First-principles data

When a face-centered cubic Au(111)/tetragonal Ba4As2O(001) stack is calculated with r2SCAN+rVV10, the shortest distance across is 2.49 Å and the interface dipole is 2.30 eV. When a tetragonal TaMoN(001)/cubic BeS(100) stack is calculated with r2SCAN+rVV10, the shortest distance across is 1.63 Å and the interface dipole is -1.20 eV.